{"formula": "amorphous mixed oxide of indium, gallium and zinc in the atomic proportions 10:1:1", "case": "In atom (bonded to 5 O; 2.26 Å from the defect) at an O vacancy with one H 3.6 Å away (charge -1; as H on metal; the missing O was bonded to 3 In and 1 Zn; the metals nearest to the vacant site are In at 1.7 Å, In at 2.0 Å, In at 2.3 Å, In at 3.5 Å and In at 3.9 Å)", "xc": "LAK on r2SCAN geometries", "remark": "such values missed their lab check, which had only other elements; a learned potential made the glass; it may ionize in a larger cell; metals trap two of the electrons, and in HSE06 such forms are almost never as stable as charge +1", "quadrupole coupling constant C_Q of ¹¹⁵In [MHz]": 292}
{"formula": "amorphous In-Ga oxide (In:Ga = 2:1)", "case": "In atom (bonded to 5 O and 1 H; to 6 O without the defect; 2.17 Å from the defect) at an O vacancy holding one H (charge +1; as H on metal; the missing O was bonded to 4 In; nearest metals In at 2.2 Å, In at 2.2 Å, In at 2.4 Å, In at 2.6 Å and In at 3.6 Å)", "xc": "HSE06 on r2SCAN geometries", "remark": "such values missed their lab check, which had only other elements; a learned potential made the glass", "quadrupole coupling constant C_Q of ¹¹⁵In [MHz]": 275}
{"formula": "amorphous In-Zn oxide (In:Zn = 2:1)", "case": "In atom (bonded to 6 O at 2.10 to 2.31 Å), defect-free, quenched sample 5", "xc": "r2SCAN with semicore states", "remark": "such values missed their lab check, which had only other elements; a learned potential made the glass", "quadrupole coupling constant C_Q of ¹¹⁵In [MHz]": 159}
{"formula": "amorphous In-Zn mixed oxide with a molar In-to-Zn ratio of 5:1", "case": "In atom (bonded to 6 O; to 5 O without the defect; 2.70 Å from the defect) at interstitial H (charge +1; as a hydroxyl; nearest metals Zn at 2.5 Å, Zn at 2.5 Å, In at 2.7 Å, In at 2.7 Å and In at 2.8 Å)", "xc": "LAK on r2SCAN geometries", "remark": "such values missed their lab check, which had only other elements; a learned potential made the glass", "quadrupole coupling constant C_Q of ¹¹⁵In [MHz]": 212}
{"formula": "amorphous In-Ga mixed oxide with a molar In-to-Ga ratio of 3:1", "case": "In atom (bonded to 6 O; 3.77 Å from the defect) at interstitial H (charge -1; as H on metal; nearest metals Ga at 1.7 Å, In at 2.3 Å, Ga at 2.9 Å, Ga at 3.2 Å and In at 3.3 Å)", "xc": "LAK on r2SCAN geometries", "remark": "such values missed their lab check, which had only other elements; a learned potential made the glass; usually not the lowest form at this charge", "quadrupole coupling constant C_Q of ¹¹⁵In [MHz]": 189}
{"formula": "amorphous mixed oxide of indium, gallium and zinc in the atomic proportions 2:1:3", "case": "In atom (with a share of the trapped electrons; neighbours O at 2.08, 2.22, 2.26, 2.45 and 2.46 Å; nearest metal Zn at 2.58 Å; 4.91 Å from the defect) at interstitial H (charge -1; as a hydroxyl; nearest metals Zn at 2.4 Å, Ga at 2.4 Å, Zn at 2.4 Å, Zn at 2.7 Å and Ga at 3.1 Å)", "xc": "DFT-r2SCAN", "remark": "such values missed their lab check, which had only other elements; a learned potential made the glass; it may ionize in a larger cell; metals trap two of the electrons, and in HSE06 such forms are almost never as stable as charge +1", "quadrupole coupling constant C_Q of ¹¹⁵In [MHz]": -415, "electric-field-gradient (EFG) asymmetry η": 0.82}
{"formula": "amorphous mixed oxide of indium, gallium and zinc in the atomic proportions 1:3:6", "case": "In atom (bonded to 4 O; 3.65 Å from the defect) at an O vacancy with one H 4.0 Å away (charge -1; as H on metal; the missing O was bonded to 2 Ga and 2 Zn; the metals nearest to the vacant site are Ga at 1.3 Å, Zn at 1.8 Å, Zn at 2.0 Å, Zn at 3.1 Å and Ga at 3.6 Å)", "xc": "LAK on r2SCAN geometries", "remark": "such values missed their lab check, which had only other elements; a learned potential made the glass; metals trap two of the electrons, and in HSE06 such forms are almost never as stable as charge +1; includes a lasting rearrangement of the glass", "quadrupole coupling constant C_Q of ¹¹⁵In [MHz]": -222}
{"formula": "amorphous mixed oxide of indium, gallium and zinc in the atomic proportions 3:1:1", "case": "In atom (bonded to 6 O; 3.51 Å from the defect) at an O vacancy holding one H (charge +1; as H on metal; the missing O was bonded to 3 In and 1 Zn; nearest metals In at 2.1 Å, In at 2.2 Å, Zn at 2.2 Å, In at 2.4 Å and Ga at 2.9 Å)", "xc": "DFT-r2SCAN", "remark": "such values missed their lab check, which had only other elements; a learned potential made the glass", "quadrupole coupling constant C_Q of ¹¹⁵In [MHz]": -189, "electric-field-gradient (EFG) asymmetry η": 0.25}
{"formula": "amorphous In-Ga mixed oxide with a molar In-to-Ga ratio of 1:1", "case": "In atom (bonded to 5 O and 1 H; to 5 O without the defect; 2.14 Å from the defect) at interstitial H (charge -1; as H on metal; nearest metals Ga at 1.8 Å, In at 2.1 Å, In at 2.3 Å, In at 3.0 Å and Ga at 3.3 Å)", "xc": "HSE06 on r2SCAN geometries", "remark": "such values missed their lab check, which had only other elements; a learned potential made the glass; usually not the lowest form at this charge", "quadrupole coupling constant C_Q of ¹¹⁵In [MHz]": -171}
{"formula": "In2O3 with an amorphous structure", "case": "In atom (bonded to 5 O at 2.07 to 2.20 Å) (the higher in coupling of 2 such), pristine, quenched model 6", "xc": "LAK on r2SCAN geometries", "remark": "such values missed their lab check, which had only other elements; a learned potential made the glass", "quadrupole coupling constant C_Q of ¹¹⁵In [MHz]": -173}
{"formula": "amorphous mixed oxide of indium, gallium and zinc in the atomic proportions 5:1:6", "case": "In atom (bonded to 5 O at 2.00 to 2.39 Å), pristine, quenched model 7", "xc": "r2SCAN with semicore states", "remark": "such values missed their lab check, which had only other elements; a learned potential made the glass; the sign means little, as η is near 1", "quadrupole coupling constant C_Q of ¹¹⁵In [MHz]": 431}
{"formula": "InGaZnO4 with an amorphous structure", "case": "In atom (neighbours O at 2.00, 2.13 and 2.15 Å; H at 1.73 Å; nearest metal Zn at 3.29 Å; 1.73 Å from the defect) at an O vacancy with one H 3.5 Å away (charge -1; as H on metal; the missing O was bonded to 3 In and 1 Zn; the metals nearest to the vacant site are Zn at 1.5 Å, Zn at 1.7 Å, Zn at 1.8 Å, Zn at 2.4 Å and Zn at 3.2 Å)", "xc": "HSE06 on r2SCAN geometries", "remark": "such values missed their lab check, which had only other elements; a learned potential made the glass; metals trap two of the electrons, and in HSE06 such forms are almost never as stable as charge +1; includes a lasting rearrangement of the glass", "quadrupole coupling constant C_Q of ¹¹⁵In [MHz]": -434, "electric-field-gradient (EFG) asymmetry η": 0.24}